- a bilayer of PtSSe (Se-Pt-S from the bottom) on GaS with its upper layer shifted 5/12 of the cell's long diagonal from AbbA AcB stacking, sites lettered from the bottom, anions in capitals, strained to a common lattice, AbbA BaC is at 1/3: r²SCAN+rVV10 (remark: not checked against measurements) energy relative to AbbA BaC stacking 8.07 meV per unit cell, interlayer spacing between the facing atomic planes 3.287 Å, electrostatic potential step (vacuum above minus below) -800.3 mV
- bilayer of HfSSe (Se-Hf-S from the bottom) on GaSe with its upper layer shifted 1/6 of the cell's long diagonal from AbbA AcB stacking, sites lettered bottom to top, anions in capitals, strained to a common lattice, AbbA BaC at 1/3: r²SCAN+rVV10 (remark: not checked against measurements) energy relative to AbbA BaC stacking 36.74 meV per unit cell, interlayer spacing between the facing atomic planes 3.586 Å, electrostatic potential step (vacuum above minus below) -0.5 mV